Task: estimate the HSE result for a neutral vacant Sr site (12-fold site) in Pd₄Sr₃Sb₄ [Immm, no. 71] (33-atom host supercell).
Answer: N(E) within ~0.4 eV of E_F 0.418 states/eV per atom

Task: estimate the MS-PBEl result for substitutional Au on the Mg site (10-fold site) in Al₄Mg₈Ba [I4/mmm, no. 139] (1-in-32 replacement) (remark: doubtful: it includes the strain energy of another functional's geometry).
Answer: energy of substitution -1.40 eV

Q: What does PET-OMAD-S (machine-learned potential) give for Y₂La₄Sb₃P [Amm2, no. 38]?
A: The bulk modulus K is 58 GPa.

Q: What does GGA-PBEsol give for the (100) surface of CuTi₂H₂ [I4/mmm, no. 139] (d_slab = 6.2 Å)?
A: The surface energy per unit area is 1.97 J m⁻².

Task: estimate the LAK result for In2AlN3 [P3m1].
Answer: calculated widest gap in the density of states around E_F 1.031 eV and calculated energy separation between the highest filled and lowest empty states 1.031 eV

Q: What does r²SCAN+SOC give for substitutional Sb on the W site in MoPt2-type Pt₂W (1-in-9 replacement)?
A: The N(E) within ~0.4 eV of E_F is 0.495 states/eV per atom.

Q: What does HSE give for BaAlGa3O7 [P63]?
A: The formation energy from the elements is -2.43 eV atom⁻¹.

Task: estimate the HSE result for substitutional Ag on the Rh site in RhTi₂ [I4/mmm, no. 139] (1-in-9 replacement).
Answer: N(E) within ~0.4 eV of E_F 0.397 states/eV per atom

Task: estimate the HSE result for neutral Hf on the Nb site (site 1 of 2) in VNb₂HfN₄ [P3m1, no. 156] (32-atom supercell, referenced to the pure elements) (remark: doubtful: it includes the strain energy of another functional's geometry).
Answer: ΔE_f -0.79 eV

Q: What does PET-OMat-S (machine-learned potential) give for FeMn₇B₈ [Cm, no. 8]?
A: The bulk modulus K is 240 GPa.

Task: estimate the HSE result for the (010) surface of Ga3BNAs3 [Cm] (3.7 Å film) (remark: doubtful: it includes the strain energy of another functional's geometry).
Answer: surface energy per unit area 0.15 J m⁻²

Q: What does r²SCAN+SOC give for neutral Ga on the Au site in SnGaAuZr [Pmmm, no. 47] (32-atom supercell, referenced to the pure elements) (remark: doubtful)?
A: The ΔE_f is 0.33 eV.

Task: estimate the PET-OMat-S (machine-learned potential) result for MgBeHg4S6 [Cm].
Answer: isotropic aggregate V_S 1.819 km/s and Debye temperature derived from elastic moduli 211.8 K

Task: estimate the PET-OMat-S (machine-learned potential) result for the (110) surface of Sc5Co4Ga [P4/mmm] (6.6 Å film).
Answer: surface energy per unit area 1.49 J m⁻²

Task: estimate the r²SCAN result for the (100) surface of CrMoNb₆ [I4/mmm, no. 139] (d_slab = 4.5 Å).
Answer: calculated band gap E_g 0.00 eV

Task: estimate the MVS result for the (100) surface of RhAgTe4 [P2/m] (15.4 Å film) (remark: doubtful).
Answer: E_vac − E_F 5.39 eV

Q: What does HSE give for a neutral Al vacancy (site 2 of 2) in In3Al3B2N8 [Cmm2] (32-atom cell)?
A: The calculated widest gap in the density of states around E_F is 0.532 eV, the calculated energy separation between the highest filled and lowest empty states is 0.000 eV, the total spin moment m_s of the cell is 3 μ_B and the largest atomic spin magnetic moment is 0.493 μ_B.

Q: What does r²SCAN+SOC give for Al₂Ga₂Yb [I4/mmm, no. 139]?
A: The formation energy from the elements is -0.43 eV atom⁻¹.

Q: What does GGA-PBEsol give for Pt₁₂Mg₃Ge [P4/mmm, no. 123]?
A: The N(E) within ~0.4 eV of E_F is 0.681 states/eV per atom.

Q: What does MACE-MPA-0 (machine-learned potential) give for Sn2AsTe [R-3m]?
A: The lowest zone-centre optic mode frequency (negative when imaginary) is 36.00 cm-1.

Q: What does HSE give for the (110) surface of Co2GaGe [Fm-3m] (6.1 Å film)?
A: The N(E) within ~0.2 eV of E_F is 0.233 states/eV per atom, the DOS spin polarization near E_F is -5.65 % and the largest atomic spin magnetic moment is 1.472 μ_B.

Task: estimate the mBEEF result for the (010) surface of Ge₃Si [Pmm2, no. 25] (19.5 Å film with H-terminated surfaces).
Answer: E_vac − E_CBM 3.98 eV

Q: What does GGA-PBEsol give for the (10-10) surface of GaV₂C MAX phase (d_slab = 12.6 Å)?
A: The calculated band gap E_g is 0.00 eV.

Q: What does r²SCAN give for HfPTe [C2/m, no. 12]?
A: The N(E) within ~0.4 eV of E_F is 0.141 states/eV per atom.

Task: estimate the HSE12s result for substitutional Cd on the Sn site in SnAlSc₆ [P4/mmm, no. 123] (1-in-4 replacement).
Answer: N(E) within ~0.4 eV of E_F 1.195 states/eV per atom

Q: What does HSE give for the (001) surface of Ga₂V₂Nb [C2/m, no. 12] (d_slab = 14.5 Å)?
A: The calculated band gap E_g is 0.00 eV.

Task: estimate the GGA-PBEsol result for the (100) surface of Sn₂InPdBa [I4mm, no. 107] (d_slab = 4.8 Å).
Answer: surface energy per unit area 0.75 J m⁻²

Q: What does HSE give for the (10-10) surface of PbNiF₆ [R-3, no. 148] (d_slab = 4.5 Å)?
A: The largest atomic spin magnetic moment is 1.789 μ_B.

Q: What does r²SCAN give for substitutional N on the C site (next to 3 Mo and 1 Ta) in MoTaSiC₃ [P3m1, no. 156] (1-in-12 replacement)?
A: The energy of substitution is -1.54 eV.

Q: What does HSE give for a neutral vacant Ge site (site 3 of 3) in Ga₃InBa₂Ge₄ [P-4m2, no. 115] (30-atom supercell, referenced to the pure elements) (remark: doubtful: it includes the strain energy of another functional's geometry)?
A: The ΔE_f is 1.04 eV.

Task: estimate the AM05 result for a neutral vacant Zn site in ZnKRbGe [Amm2, no. 38] (32-atom host supercell).
Answer: calculated energy separation between the highest filled and lowest empty states 0.000 eV

Task: estimate the r²SCAN result for neutral S on the Se site (site 1 of 3) in Sn₂TaS₃Se₃ [P3m1, no. 156] (36-atom host supercell).
Answer: N(E) within ~0.4 eV of E_F 0.232 states/eV per atom